Simulation summary

DFT (PBEsol) predicts that WTiSi2 (No. 26) (+2% uniaxial deformation along [001]) has a cell volume per atom of 14.2 Å³/atom.
MACE-MPA-0 (machine-learned potential) gives Ti2Si3C5 (No. 156) (+2.4% uniaxial deformation along [1-100]) a cell volume per atom of 11.8 Å³/atom.
DFT (LDA) predicts that Hf3SnO8 (No. 15) has a calculated bandgap energy of 3.85 eV.
RPBE gives SrPbRu2O6 (I-42m) (+2% biaxial strain in the (110) plane) a density of states N(E) averaged over approximately E_F ± 0.2 eV of 0.496 states/eV per atom, a spin polarization near the Fermi level of -30.57 % and a maximum local spin moment of 1.205 Bohr magnetons.